Calculated properties

Ru(0001)-p(2×2)-O (θ = 1/4, hcp sites), surface Ru atom (bonded to O and 9 Ru, and to B of the adsorbate; 1.2 Å below the adsorbate-free surface's top heavy atom) beside reacted BH3 (split into BH2 (on O and Ru) and H (on Ru)), coverage 0.99 per nm²
functional: r2SCAN+rVV10
remark: other products may be lower
bonded Ru–O distance: 2.12 angstrom
length of the shortest ruthenium–ruthenium bond: 2.57 angstrom
longest Ru–Ru bond: 2.80 angstrom
Ru(surface)-B(adsorbate) bond distance: 2.26 angstrom